According to DFT-r2SCAN, orthorhombic CsCu2VSe4 (space group Pma2) has a total magnetic moment per atom of 0.00 μB/atom. According to DFT-r2SCAN, trigonal NaIrAsO6 (space group P312) has a total magnetic moment per atom of 0.00 μB/atom. According to DFT-r2SCAN, tetragonal RbBiF4 (space group I41md) has a total magnetic moment per atom of 0.00 μB/atom. According to DFT-PBE, orthorhombic sodium tetrachloroberyllate (space group Cmcm) has a total magnetic moment per atom of 0.00 μB/atom. At the r2SCAN+U level, trigonal Rb2Fe4O7 (space group P-31m) shows a total magnetic moment per atom of 0.00 μB/atom. According to DFT-r2SCAN, trigonal Pt2AuGa4Al2 (space group P-3m1) has a total magnetic moment per atom of 0.00 μB/atom. At the r2SCAN+rVV10 level, monoclinic KTaS3 (space group P21) shows a total magnetic moment per atom of 0.00 μB/atom. At the DFT-PBE level, monoclinic Pt4B3 (space group Cm) shows a total magnetic moment per atom of 0.00 μB/atom. At the r2SCAN+rVV10 level, K2NiF4-type Eu2TiO4 shows a total magnetic moment per atom of 1.99 μB/atom. At the r2SCAN+U level, triclinic Na2V5O10 (space group P1) (remark: the magnetic order is undecided) shows a total magnetic moment per atom of 0.41 μB/atom. At the DFT-r2SCAN level, orthorhombic SmMnC2 (space group Amm2) (remark: 4f moments left out) shows a total magnetic moment per atom of 0.62 μB/atom. At the r2SCAN+rVV10 level, CdHfN2 (space group P3m1) shows a total magnetic moment per atom of 0.00 μB/atom. At the DFT-r2SCAN level, tetragonal Cs2NbSBr5 (space group I4mm) shows a total magnetic moment per atom of 0.00 μB/atom. According to DFT-r2SCAN, orthorhombic BaCoS2 (space group Cmcm) has a total magnetic moment per atom of 0.00 μB/atom. At the DFT-r2SCAN level, monoclinic LiCoF4 (space group P21) shows a total magnetic moment per atom of 0.00 μB/atom. At the DFT-r2SCAN level, tetragonal La2NiPtGe6 (space group P4mm) shows a total magnetic moment per atom of 0.00 μB/atom.